{"formula": "GeSi3", "sg": "R3m", "case": "neutral Si vacancy (next to 3 Ge and 1 Si), 28-atom cell, Ge-rich", "xc": "DFT-PBEsol", "formation energy [eV]": 2.9}
{"formula": "Zr2CS MAX phase", "sg": "P63/mmc", "case": "neutral C vacancy, 32-atom cell, from the pure elements", "xc": "PET-MAD-S 1.6 (machine-learned potential)", "formation energy [eV]": 2.7}
{"formula": "TiSi4C5", "sg": "R3m", "case": "neutral Si-on-Ti antisite, 40-atom cell, from the pure elements", "xc": "DFT-PBEsol", "formation energy [eV]": -0.3}
{"formula": "TiTaAgAl₃", "sg": "Amm2", "case": "neutral titanium-on-tantalum antisite defect (Ti_Ta), 36-atom supercell, elemental reference states", "xc": "SevenNet-l3i5 (machine-learned potential)", "formation energy [eV]": -0.9}
{"formula": "monoclinic HfO₂", "sg": "P2₁/c", "case": "neutral vacant hafnium site (Va_Hf), Hf-rich limit, 24-atom supercell", "xc": "DFT-r2SCAN", "remark": "doubtful: it includes the strain energy of another functional's geometry", "formation energy [eV]": 17.3}
{"formula": "PdNi", "sg": "C2/m", "case": "neutral vacant palladium site (Va_Pd) (next to 10 Ni and 2 Pd), Ni-rich limit, 24-atom supercell", "xc": "MACE-MPA-0 (machine-learned potential)", "formation energy [eV]": 1.6}
{"formula": "Zr2Ti3N5", "sg": "C2/m", "case": "neutral Zr vacancy, 30-atom cell, from the pure elements", "xc": "DFT-PBEsol", "formation energy [eV]": 3.2}
{"formula": "TiPBr", "sg": "P3m1", "case": "neutral Ti-on-P antisite, 27-atom cell, from the pure elements", "xc": "PBE+D3(BJ)", "formation energy [eV]": 1.3}
{"formula": "TiPtGe", "sg": "R3m", "case": "neutral vacant titanium site (Va_Ti), (111) biaxial strain ε = -0.5%, 24-atom cell, relative to the pure elements", "xc": "DFT-PBEsol", "formation energy [eV]": 4.3}
{"formula": "Hf2SSe3", "sg": "P3m1", "case": "neutral Se vacancy (site 6 of 6), 36-atom cell, from the pure elements", "xc": "PBE+D3(BJ)", "formation energy [eV]": 3.7}
{"formula": "SnSi₃Ge₄", "sg": "R3m", "case": "neutral vacant germanium site (Va_Ge) (site 4 of 4), 32-atom supercell, elemental reference states", "xc": "DFT-PBE", "formation energy [eV]": 1.0}
{"formula": "Ga₃PAs₂", "sg": "P3m1", "case": "neutral vacant arsenic site (Va_As) (site 1 of 2), 24-atom supercell, elemental reference states", "xc": "MACE-MPA-0+D3(BJ) (machine-learned potential)", "formation energy [eV]": 2.6}
{"formula": "MgZnO₂", "sg": "R-3m", "case": "neutral zinc-on-magnesium antisite defect (Zn_Mg), 28-atom supercell under -1.6% (0001) biaxial strain ({111} of the parent cubic lattice), pure-element chemical potentials", "xc": "MACE-MPA-0 (machine-learned potential)", "formation energy [eV]": 2.8}
{"formula": "WMoS₂Se₂", "sg": "P-6m2", "case": "neutral vacant molybdenum site (Va_Mo), 24-atom supercell, elemental reference states", "xc": "PET-OMat-S (machine-learned potential)", "remark": "doubtful: it includes the strain energy of another functional's geometry", "formation energy [eV]": 6.1}
{"formula": "W₄Se₇Te", "sg": "P3m1", "case": "neutral vacant tungsten site (Va_W) (site 2 of 4), 36-atom supercell, elemental reference states", "xc": "PET-OMat-S+D3(BJ) (machine-learned potential)", "formation energy [eV]": 4.3}
{"formula": "Al₆P₄AsSb", "sg": "Cm", "case": "neutral phosphorus-on-aluminum antisite defect (P_Al) (site 2 of 6), 36-atom supercell, elemental reference states", "xc": "DFT-PBE", "remark": "doubtful: it includes the strain energy of another functional's geometry", "formation energy [eV]": 2.8}